DFT results

NiCu (Cmmm, no. 65) | LDA (remark: doubtful: it includes the strain energy of another functional's geometry) | total energy with respect to the CuPt structure type 57.25 meV per atom